DFT results

crystal, space group, system, functional, remark, result
Ti2WAl, "P4/mmm, no. 123", -, optB88-vdW, -, average DOS within approximately ±0.2 eV of the Fermi level 0.613 states/eV per atom; mean Fermi speed 3.861 10⁵ m/s
SrMgCu2Zn2(11-20), "P-3m1, no. 164", 6.4 Å thick film, DFT-HSE06, -, computed Eg 0.00 eV
PbAl2ZrO6(11-20), "P-3m1, no. 164", 5.2 Å thick film, DFT-HSE06, -, surface formation energy 0.57 J/m^2
LiMgCl2Br, P21/m, "(001) surface, 9.0 Å film", DFT-r2SCAN, -, computed Eg 5.52 eV
LuHf2In5, "Cmmm, no. 65", -, DFT-PBEsol, -, polycrystalline P-wave velocity 3.613 km/s; transverse wave speed cT in a polycrystalline solid 1.931 km/s; Debye temperature ΘD from the average sound velocity 229.6 K
δ-WN, P-6m2, "Ru substituting for W, 1 in 18", SCAN, -, average DOS within approximately ±0.4 eV of the Fermi level 0.433 states/eV per atom
SrPdSb(100), "I4_1md, no. 109", 6.7 Å thick film, DFT-r2SCAN, doubtful, average DOS within approximately ±0.2 eV of the Fermi level 0.695 states/eV per atom
Mg4Cd2Y3Ag3, Imm2, -, DFT-HSE06, -, ΔHf -0.24 eV per atom
Hf6GaBi2, "P-62m, no. 189", "neutral vacancy on the Hf sublattice (VHf) (12-fold site), 27-atom simulation cell, with respect to the elemental phases", rev-vdW-DF2, doubtful: it includes the strain energy of another functional's geometry, ΔEf 1.91 eV
nickel germanide(10-10), "P6/mmm, no. 191", 10.0 Å thick film, DFT-r2SCAN, -, average DOS within approximately ±0.2 eV of the Fermi level 0.619 states/eV per atom
Au5Cu4(001), "I4/mmm, no. 139", 5.5 Å thick film, DFT-PBEsol, "doubtful: the k-mesh, or the interpolation on it, may be too coarse", E_vac − EF 4.90 eV
Ta5NbN3, "R3, no. 146", "neutral vacancy on the N sublattice (VN), 36 atoms/cell", DFT-PBEsol, -, average DOS within approximately ±0.4 eV of the Fermi level 0.452 states/eV per atom
SrCa2Cu2, "P4/mbm, no. 127", -, DFT-PBEsol, -, average DOS within approximately ±0.4 eV of the Fermi level 0.704 states/eV per atom
alpha-quartz germania, "P3_121, no. 152", "Pt on the Ge site (PtGe), substituted fraction x = 1/9", DFT-PBEsol, -, energy of substitution 6.62 eV
Cd3Hg3Se2Te4, P1, -, DFT-r2SCAN, -, lattice parameter along the a axis 4.466 Å; cell parameter along the b axis 7.752 Å; unit-cell edge length c 11.11 Å
Ba3SiI2, "Fddd, no. 70", -, HISS, -, computed minimum direct band gap 0.706 eV